Simulation summary

MoCl5 adsorbed on bare rutile SnO2(110) (coverage 0.78 per nm², intact) was studied in r2SCAN+rVV10 (remark: the gap nearly closes, so it's sensitive to the cell and method; at best metastable, as a reacted form is lower in r2SCAN+rVV10), where its shortest adsorbate–surface Cl–Sn distance equals 2.47 Å, its shortest adsorbate–surface Mo–O distance equals 2.12 Å and its largest change in Mo–Cl bond distance upon adsorption equals 0.384 Å.